G0W0@ωB97X-D3(BJ)//ωB97X-D3(BJ) run on gaseous Si(iBu)Cl3, name: trichloro(isobutyl)silane (remark: not checked against measurements) finished: binding energy of the occupied level numbered 17 from the HOMO, degenerate sets counted once = 22.6 eV, binding energy of the occupied level numbered 18 from the HOMO, degenerate sets counted once = 25.3 eV, binding energy of the occupied level numbered 19 from the HOMO, degenerate sets counted once = 25.7 eV, binding energy of the occupied level numbered 20 from the HOMO, degenerate sets counted once = 26.3 eV